Computed values

Task: estimate the HSE06 (relaxed in HSE06) result for oxygen vacancy in amorphous Sn–Zn–O (Sn:Zn = 1:2) (remark: a learned potential made the glass; probably too shallow; leaves out levels buried in the valence band; some of its traps are shallow in r2SCAN, and may ionise in a larger cell).
Answer: σ of the occupied KS defect level over sites, charge 0 0.25 eV

Q: What does HSE06 (relaxed in HSE06) give for the H_i defect in amorphous In-Ga-Sn-Zn oxide (In:Ga:Sn:Zn = 2:1:1:2) (remark: a learned potential made the glass; not checked against measurements; leaves out levels buried in the valence band; some of its traps are shallow in r2SCAN, and may ionise in a larger cell)?
A: The standard deviation of the occupied single-particle (Kohn-Sham) defect level across sites, hydroxyl beside two trapped electrons, q = -1 is 0.40 eV.